DFT results

* tetragonal ordered K0.5Na0.5MgAs [#99], neutral missing K atom (VK), 24-atom cell, from the pure elements: DFT-PBEsol formation energy 2.06 eV